Computed values

Crystal & Space group & System & Theory & Direction-averaged surface stress (tensile positive) [N/m] \\
\hline
(0001) GeNb₃S₆ surface & P6₃/mcm & top layer half a plane of Ge, then 3 S & DFT-r2SCAN & -0.1 \\
MgAg3Zn4 & Immm & (001) surface, ending in half a plane of Zn over AgZn & DFT-r2SCAN & -2.3 \\
Ba2Bi & I4/mmm & (101) surface, ending in half a plane of Ba over Ba and Bi & r2SCAN+rVV10 & 0.6 \\
(101̄4) RuAgO₃ surface & R3̄ & top layer Ag, then RuO & DFT-r2SCAN & 0.2 \\
(011̄8) Zn₄MgY₃ surface & R3̄m & top layer Y, then YMgZn₄ & DFT-r2SCAN & 1.2 \\
(0 0 1) InAsS₃ surface & Pnma & top layer S, then As & r2SCAN+rVV10 & 0.4 \\
SiTe2 & Ibam & (110) surface, ending in Te over Te and 2 Si & r2SCAN+rVV10 & -0.1 \\
(101̄0) Bi₃CuZr₅ surface & P6₃/mcm & top layer Bi, then Zr & DFT-r2SCAN & 2.5 \\
(1 1 1) GaAg₂Mg surface & Fm3̄m & top layer half a plane of Mg, then Ag & DFT-r2SCAN & 1.2 \\
(1 0 0) A15 PtV₃ surface & - & top layer half a plane of V, then V₂Pt & DFT-r2SCAN & 2.0 \\
(1 0 1) Ir₂TbSi₂ surface & I4/mmm & top layer Si, then Ir & DFT-r2SCAN & 0.6 \\
(101̄1) GaV₂C MAX phase surface & - & top layer half a plane of C, then Ga & DFT-r2SCAN & 1.5 \\
(1 0 1) orthorhombic strontium digermanide surface & - & top layer Ge, then 3 Ge & DFT-r2SCAN & 0.2 \\
Lu2CoAl3 & P63/mmc & (10-10) surface, ending in Lu2Al over 2 Al & DFT-r2SCAN & 2.6 \\
(0 1 0) In₂RhGd surface & Cmcm & top layer Gd, then 2 In & DFT-r2SCAN & 1.2 \\
ScAsS & Pnma & (102) surface, ending in As over S & DFT-r2SCAN & 1.2 \\
(1 1 0) SnHgTl₂Se₄ surface & I4̄2m & top layer half a plane of Tl, then Se & r2SCAN+rVV10 & 0.3 \\
Yb₂O₂Se (ytterbium oxide selenide) & P3̄m1 & (101̄0) surface, top layer half a plane of Se, then YbO & DFT-r2SCAN & 0.1 \\
C6H7BrN2O3Pb & P21/c & (100) surface, ending in Br over H & r2SCAN+rVV10 & 0.1 \\
(0 0 1) Al₂NiCo surface & P4/mmm & top layer half a plane of Ni, then Al & DFT-r2SCAN & 1.8 \\
Sr3SiO5 & P4/ncc & (001) surface, ending in half a plane of Sr over O & DFT-r2SCAN & -0.4 \\
(1 1̄ 0) SrP₁₅ surface & P1̄ & top layer half a plane of Sr, then P & r2SCAN+rVV10 & -0.1 \\
ZrWMo & Imma & (011) surface, ending in half a plane of W over Zr & DFT-r2SCAN & 1.9 \\
V3AsTe3 & P63/m & (10-10) surface, ending in Te over V & DFT-r2SCAN & 0.3 \\
HfSn2 & P6222 & (0001) surface, ending in HfSn2 over HfSn2 & DFT-r2SCAN & 1.9 \\
(0001) Cr₂SrK₂O₈ surface & R3̄m & top layer K, then 3 O & DFT-r2SCAN & 0.3 \\
(1 1 1) Sn₇Ru₃ surface & Im3̄m & top layer Sn, then Ru₃Sn₃ & DFT-r2SCAN & 0.8 \\
ScC (scandium monocarbide) & Pnma & (0 0 1) surface, top layer Sc, then 2 C, Sc and Sc & DFT-r2SCAN & 0.1 \\
(1 0 0) Os₄CeB₄ surface & P4₂/n & top layer B, then B and Os & DFT-r2SCAN & 0.5 \\
(0 1 0) VMnSbO₆ surface & Pbcn & top layer 2 O, then Mn & r2SCAN+U & 1.4 \\
ZnS2 & Pa-3 & (210) surface, ending in half a plane of Zn over S & DFT-r2SCAN & 0.2 \\
(1 0 1) CuCa₂ surface & Pnma & top layer Ca, then Ca and Ca & r2SCAN+rVV10 & 0.3 \\